Simulation summary

According to DFT-PBE, a (11-20) slab of ZnHgSSe (P3m1, No. 156) (6.2 Å thick layer) has a calculated minimum direct energy gap of 1.628 eV.

According to HSE06@PBE, a thin (10-10)-oriented layer of ZnS (thickness ≈ 10 Å, O substituted for the outermost S) has a calculated minimum direct energy gap of 2.749 eV.

According to DFT-HSE06, a (010) slab of SnGeSb2Te5 (Cm, No. 8) (6.1 Å thick layer) has a calculated minimum direct energy gap of 0.896 eV.

At the DFT-HSE06 level, wurtzite AlN shows a calculated minimum direct energy gap of 5.486 eV. Experiment gives AlN (P63mc) a band gap of 6.2 eV (2H, 300 K).